Simulation summary

At the ωB97M-V//ωB97X-D3(BJ) level, the gas-phase dissociative ionization e⁻ + MoO2(OH)2 → MoO(OH)2 + O⁺ + 2 e⁻ (remark: not checked against measurements; a ground state's spin is unsure) shows a 0 K thermochemical threshold energy of 20.07 eV.
According to ωB97M-V//ωB97X-D3(BJ), dissociative electron attachment to gas-phase Pb(OH) giving OH⁻ and Pb (remark: not checked against measurements; an atom's spin-orbit lowering may be too small) has a 0 K thermochemical threshold energy of 1.13 eV.